Compound	Symmetry	Theory	Theoretical electronic band gap [eV]
monoclinic Cu3Hg2Be2Ga3Te10	C2, #5	DFT-HSE06	1.4
triclinic SrB5C2N2H3	P1, #1	DFT-HSE06	3.1
orthorhombic Fe2SiB2	Cmmm, #65	DFT-r2SCAN	0.0
hexagonal Ba3La2Bi3	P6_3/mcm, #193	DFT-HSE06	0.0
Ba3SbBO3	P63/mmc	DD-RSH-CAM with spin-orbit coupling	2.8
tetragonal MgGeTeO6	P4_2nm, #102	DD-r2SCANH with spin-orbit coupling	4.4
BiIn2S4	Imma	DFT-HSE06	0.0
Mn2In2O7	Fd-3m	DFT-HSE06	2.6
GeV2O6	C2/m	r2SCAN+U	1.4
monoclinic LaAl4C3N	Cm, #8	DFT-r2SCAN	0.6
tetragonal CdZnMn2Te4	I-42m, #121	r2SCAN+rVV10	1.9
tetragonal Zn4WN4Te	I-4, #82	DD-RSH-CAM with spin-orbit coupling	2.8